Computed values

| Formula | System | Functional | Remark | Binding energy to a neighboring Ti vacancy (positive = attractive) [eV] |
|---|---|---|---|---|
| substitutional Ga on the Ti site in amorphous Ti42Si8N50 | mean over sites | PBEsol on r2SCAN geometries | not checked against measurements; a learned potential made the glass; only 2 sites gave a value; sites were chosen for an easy hop of the host's atom | 0.12 |